Computed values

compound; symmetry; system; theory; remark; result
2H-Ag; -; biaxially strained by +2% in the (11-20) plane, cell otherwise fixed; WC; -; "density of states within about 0.2 eV of the Fermi energy 0.286 states/eV per atom; mean Fermi speed 13.53 10⁵ m/s"
tetragonal Zr2TiC3; I4/mmm; -; DFT-LDA; -; density of states within about 0.2 eV of the Fermi energy 0.132 states/eV per atom
ZrTiPt2Cu2In2; P-4m2; -; r2SCAN meta-GGA; -; density of states within about 0.2 eV of the Fermi energy 0.393 states/eV per atom
L12 NiPt3; Pm-3m; -; r2SCAN meta-GGA; -; "density of states within about 0.2 eV of the Fermi energy 1.327 states/eV per atom; mean Fermi speed 3.227 10⁵ m/s; maximum spin magnetic moment on a single atom 1.032 Bohr magnetons"
rhombohedral RuNiSn4; R-3m; -; DFT-LDA; -; density of states within about 0.2 eV of the Fermi energy 0.524 states/eV per atom
orthorhombic HgCd2Sn2Te5; Imm2; -; r2SCAN meta-GGA; doubtful; density of states within about 0.2 eV of the Fermi energy 0.246 states/eV per atom
tetragonal ordered Ni2Ge0.5Si0.5; P4mm; -; HSE06 hybrid DFT; -; density of states within about 0.2 eV of the Fermi energy 0.130 states/eV per atom
CdY3N; Pmmm; -; optPBE-vdW; -; density of states within about 0.2 eV of the Fermi energy 0.749 states/eV per atom
1T-TiSe2; -; -1.2% axial strain in the [1-100] direction; DFT-LDA; -; "density of states within about 0.2 eV of the Fermi energy 0.340 states/eV per atom; mean Fermi speed 4.563 10⁵ m/s; E(ε) − E(0) 1.083 meV/atom; uniaxial stress (tension positive) -1.346 GPa"
trigonal CoPtW2P4; P-3m1; with the lattice vectors of CoNiW2P4; r2SCAN+rVV10; -; density of states within about 0.2 eV of the Fermi energy 0.266 states/eV per atom
tetragonal ordered Ta0.5Nb0.5Au; P4/mmm; -; HSE12s; doubtful; "density of states within about 0.2 eV of the Fermi energy 0.507 states/eV per atom; mean Fermi speed 5.647 10⁵ m/s"
LaPtGe3; I4mm; +1.5% uniaxial strain along [001]; WC; -; density of states within about 0.2 eV of the Fermi energy 0.276 states/eV per atom
diamond-cubic Ge; Fd-3m; at 1 GPa; WC; -; density of states within about 0.2 eV of the Fermi energy 0.017 states/eV per atom
tetragonal RuPtNiAl3; P4mm; -; HSE06 hybrid DFT; -; density of states within about 0.2 eV of the Fermi energy 0.213 states/eV per atom
YCuPdIn; F-43m; -; LAK; -; "density of states within about 0.2 eV of the Fermi energy 0.537 states/eV per atom; mean Fermi speed 5.650 10⁵ m/s"
monoclinic ordered Hf0.5Ti0.5Te2; P2/m; at 6 GPa; optB88-vdW; -; density of states within about 0.2 eV of the Fermi energy 0.357 states/eV per atom
SnPd2Cu; Fm-3m; -; r2SCAN meta-GGA; -; "density of states within about 0.2 eV of the Fermi energy 0.362 states/eV per atom; mean Fermi speed 9.759 10⁵ m/s"
tetragonal SrAgO2; P4/mmm; -0.8% axial strain in the [001] direction; HSE06 hybrid DFT; -; "density of states within about 0.2 eV of the Fermi energy 0.127 states/eV per atom; E(ε) − E(0) 0.437 meV/atom; uniaxial stress (tension positive) -1.122 GPa"
Ti5InAl4; P4/mmm; -; vdW-DF3-opt2; -; density of states within about 0.2 eV of the Fermi energy 0.862 states/eV per atom
HfW2AlN4; P3m1; -; r2SCAN+SOC; -; density of states within about 0.2 eV of the Fermi energy 0.535 states/eV per atom
tetragonal La4GeP; P4/mmm; -; MS-PBEl; -; density of states within about 0.2 eV of the Fermi energy 0.755 states/eV per atom
orthorhombic Nb3Pd; Cmmm; -; WC; doubtful; density of states within about 0.2 eV of the Fermi energy 0.871 states/eV per atom
tetragonal TiPd2In; P4/mmm; -; DFT (PBEsol); -; "density of states within about 0.2 eV of the Fermi energy 0.579 states/eV per atom; mean Fermi speed 3.383 10⁵ m/s; polarization-averaged intraband plasma energy 3.866 eV; in-plane Drude plasma frequency 4.302 eV; ħω_p,c 2.798 eV; direction-averaged ρλ 16.20 10⁻¹⁶ Ω m²"
tetragonal Ti2Au4Ni2B; I4/mmm; -; rMS-RPBEl; -; "density of states within about 0.2 eV of the Fermi energy 0.932 states/eV per atom; spin polarization ratio near the Fermi energy 17.47 %; maximum spin magnetic moment on a single atom 1.089 Bohr magnetons"
vulcanite CuTe; -; +3% (001) biaxial strain; HSE06+D3(BJ); -; "density of states within about 0.2 eV of the Fermi energy 0.344 states/eV per atom; mean Fermi speed 7.260 10⁵ m/s; avg. in-plane stress (+ = tension) 3.082 GPa"
cubic FeSi; Pm-3m; +2% (110) biaxial strain; DFT-LDA; doubtful: the average over energy may be far from the value at the Fermi level itself, and can even change the other way; density of states within about 0.2 eV of the Fermi energy 0.373 states/eV per atom
trigonal CuInSb; P3m1; with the lattice vectors of AuInSb; HSE06 hybrid DFT; -; "density of states within about 0.2 eV of the Fermi energy 0.405 states/eV per atom; mean Fermi speed 10.45 10⁵ m/s"
tetragonal AgCuIn2; I4/mmm; -; DFT-LDA; -; "density of states within about 0.2 eV of the Fermi energy 0.339 states/eV per atom; mean Fermi speed 10.81 10⁵ m/s"
RuGe; P6/mmm; -; HISS; -; density of states within about 0.2 eV of the Fermi energy 0.698 states/eV per atom
trigonal YCu2As2; P-3m1; -; HSE06 hybrid DFT; -; density of states within about 0.2 eV of the Fermi energy 0.363 states/eV per atom
orthorhombic GaInNAs; Pmn21; -3% (001) biaxial strain; DFT (PBEsol); -; "density of states within about 0.2 eV of the Fermi energy 0.036 states/eV per atom; E(ε) − E(0) 13.37 meV/atom; avg. in-plane stress (+ = tension) -3.934 GPa"
tetragonal Sc3RuAg2; P4/mmm; +2% axial strain in the [001] direction; HSEsol; -; "density of states within about 0.2 eV of the Fermi energy 0.512 states/eV per atom; E(ε) − E(0) 2.320 meV/atom; uniaxial stress (tension positive) 2.183 GPa"